DFT results

Cd₃CoNiO₆ (R-3c, rhombohedral) by r2SCAN -> net magnetization 0.09 Bohr magnetons per atom
Ba₂TiZrO₆ (P4/mmm, tetragonal) by r2SCANh -> calculated minimum direct band gap 3.527 eV
Mn₂NiCu (R3m, rhombohedral), +1.2% shear, axes [0001] and [11-20] by r2SCAN -> mean NN distance 2.408 Å, minimum first-shell distance around Ni 2.463 Å, first-shell Ni bond distance (max.) 2.528 Å
LuNbO₄ (lutetium niobate) (P2/c, monoclinic) by PBEsol -> mass density 7.893 g cm⁻³, mean NN distance 1.959 Å, a-axis length 5.039 Å, length of lattice vector b 5.331 Å, lattice parameter c 5.224 Å, β (conventional cell) 95.72 °
Sr₂TiNbO₆ (P4/mmm, tetragonal), -0.8% equibiaxial strain in (100) by PBE -> lattice parameter c 7.937 Å, mass density 5.392 g cm⁻³, mean NN distance 2.134 Å, minimum first-shell distance around Ti 1.971 Å, first-shell Ti bond distance (max.) 2.012 Å, out-of-plane strain ε_⊥ for the (100) orientation 0.448 %
HfN (hafnium nitride) (P6₃/mmc, hexagonal) by LDA -> N(E) within ~0.2 eV of E_F 0.263 states/eV per atom, average band velocity magnitude at E_F 4.980 10⁵ m/s
InGaSe₂ (R3m, rhombohedral) by LDA -> incompressibility 30 GPa
awaruite (Ni₃Fe), +2% equibiaxial strain in (001) by PBE -> net magnetization 1.22 Bohr magnetons per atom [observed: unstrained Fe0.25Ni0.75 (Pm-3m): saturation moment per atom = 1.22 μB (single crystal, 300 K, atomically ordered, volume magnetization)]